First-principles data

AA-stacked graphite (C), 2D sheet, thickness of 2 layers; r2SCAN+rVV10; mean distance to the closest neighbouring atom 1.419 Å; thickness t measured between outermost atomic centres 3.601 Å; mean interlayer distance 3.601 Å
trigonal Nb₄V₂Mo₃(10-10) slab [P-3m1, No. 164], 3.9 Å thin film; r²SCAN; mean distance to the closest neighbouring atom 2.457 Å; slab thickness d between the centres of the outermost atoms 2.474 Å; closest atom–atom distance 2.264 Å
orthorhombic CaAgGe₂(010) slab [Pnma, No. 62], 10.8 Å thin film; r²SCAN; mean distance to the closest neighbouring atom 2.639 Å; slab thickness d between the centres of the outermost atoms 9.097 Å; closest atom–atom distance 2.428 Å
trigonal La₂Ag₂SiSn(11-20) slab [P3m1, No. 156], 4.6 Å thin film; GGA-PBEsol; mean distance to the closest neighbouring atom 2.796 Å; slab thickness d between the centres of the outermost atoms 3.027 Å; closest atom–atom distance 2.598 Å
hexagonal Hf₆CuAs₂(10-10) slab [P-62m, No. 189], 12.7 Å thin film; r²SCAN; mean distance to the closest neighbouring atom 2.707 Å; slab thickness d between the centres of the outermost atoms 11.09 Å; closest atom–atom distance 2.591 Å
orthorhombic Cu₂SiSSe₂(100) slab [Cmc2₁, No. 36], 17.0 Å thin film; HSE06; mean distance to the closest neighbouring atom 2.244 Å; slab thickness d between the centres of the outermost atoms 15.40 Å; closest atom–atom distance 2.197 Å
tetragonal Hf₂Ti₄In₂C(101) slab [I4/mmm, No. 139], 14.7 Å thin film; r²SCAN; mean distance to the closest neighbouring atom 2.325 Å; slab thickness d between the centres of the outermost atoms 12.91 Å; closest atom–atom distance 2.075 Å
monoclinic Ga₄NP₂As(010) slab [Cm, No. 8], 3.7 Å thin film; r²SCAN; mean distance to the closest neighbouring atom 2.082 Å; slab thickness d between the centres of the outermost atoms 3.287 Å; closest atom–atom distance 1.847 Å
cubic CmPd₃(111) slab [Pm-3m, No. 221], 4.7 Å thin film; GGA-PBEsol (remark: not the ground state); mean distance to the closest neighbouring atom 2.773 Å; slab thickness d between the centres of the outermost atoms 2.648 Å; closest atom–atom distance 2.733 Å
rhombohedral La₂RuSi(11-20) slab [R3m, No. 160], 8.4 Å thin film; r²SCAN; mean distance to the closest neighbouring atom 2.631 Å; slab thickness d between the centres of the outermost atoms 6.732 Å; closest atom–atom distance 2.360 Å
Tl2ZnSiTe4 [I-42m], (100) surface, 16.7 Å film; HSE06; mean distance to the closest neighbouring atom 2.770 Å; slab thickness d between the centres of the outermost atoms 15.60 Å; closest atom–atom distance 2.507 Å
tetragonal Mg₂ScZn(110) slab [P4mm, No. 99], 8.9 Å thin film; r²SCAN; mean distance to the closest neighbouring atom 2.864 Å; slab thickness d between the centres of the outermost atoms 7.008 Å; closest atom–atom distance 2.775 Å
monoclinic TiWNi₂Si₂(100) slab [P2₁/m, No. 11], 12.1 Å thin film; r²SCAN; mean distance to the closest neighbouring atom 2.340 Å; slab thickness d between the centres of the outermost atoms 11.30 Å; closest atom–atom distance 2.191 Å
tetragonal Rb(001) slab [I4/mmm, No. 139], 21.3 Å thin film; r²SCAN; mean distance to the closest neighbouring atom 4.978 Å; slab thickness d between the centres of the outermost atoms 19.49 Å; closest atom–atom distance 4.962 Å
YbBr2 [Pnnm], (001) surface, 10.6 Å film; HSE06; mean distance to the closest neighbouring atom 2.801 Å; slab thickness d between the centres of the outermost atoms 8.803 Å; closest atom–atom distance 2.747 Å
tetragonal TaRh₂Ga(110) slab [P4/mmm, No. 123], 8.1 Å thin film; r²SCAN; mean distance to the closest neighbouring atom 2.605 Å; slab thickness d between the centres of the outermost atoms 6.607 Å; closest atom–atom distance 2.541 Å
La2Pd6B [P-3m1], (0001) surface, 15.9 Å film; r²SCAN; mean distance to the closest neighbouring atom 2.325 Å; slab thickness d between the centres of the outermost atoms 13.55 Å; closest atom–atom distance 2.123 Å
Heusler ScPd₂In(110) slab [Fm-3m, No. 225], 9.2 Å thin film; r²SCAN; mean distance to the closest neighbouring atom 2.724 Å; slab thickness d between the centres of the outermost atoms 7.162 Å; closest atom–atom distance 2.659 Å
Hf5SnSb2 [I4/mcm], (101) surface, 7.5 Å film; r²SCAN; mean distance to the closest neighbouring atom 2.888 Å; slab thickness d between the centres of the outermost atoms 5.994 Å; closest atom–atom distance 2.862 Å
ZrSnS4 [Cm], sheet, 1 layer; HSE06+D3; mean distance to the closest neighbouring atom 2.547 Å; thickness t measured between outermost atomic centres 2.913 Å; lattice parameter along the a axis 3.644 Å; lattice constant b 6.396 Å
monoclinic BiGaO₃(001) slab [P2₁/c, No. 14], 11.3 Å thin film; HSE06; mean distance to the closest neighbouring atom 1.929 Å; slab thickness d between the centres of the outermost atoms 10.10 Å; closest atom–atom distance 1.819 Å
tetragonal Co₃CuAl₄(110) slab [P4/mmm, No. 123], 6.0 Å thin film; r²SCAN; mean distance to the closest neighbouring atom 2.431 Å; slab thickness d between the centres of the outermost atoms 4.131 Å; closest atom–atom distance 2.377 Å
HfWSi, slab cut parallel to the (100) plane, ≈10 Å thick, Hf → Ti substitution at the outermost Hf sites; GGA-PBEsol; mean distance to the closest neighbouring atom 2.541 Å; thickness t measured between outermost atomic centres 8.916 Å; distance from a substituted site to the nearest host atom in the film 2.519 Å
trigonal LaAlSi₂(11-20) slab [P-3m1, No. 164], 6.2 Å thin film; r²SCAN; mean distance to the closest neighbouring atom 2.603 Å; slab thickness d between the centres of the outermost atoms 4.495 Å; closest atom–atom distance 2.375 Å